Computed values

| formula | symmetry | method | result |
|---|---|---|---|
| Tm2ZrNi2 | P-1 | BEEF-vdW | density ρ 8.86 g/cm3; N(EF) 1.02 per eV per atom |
| Ta2V2WMo2As2 | I4/mmm | r²SCAN+rVV10 | volume per atom 15.7 A^3/atom |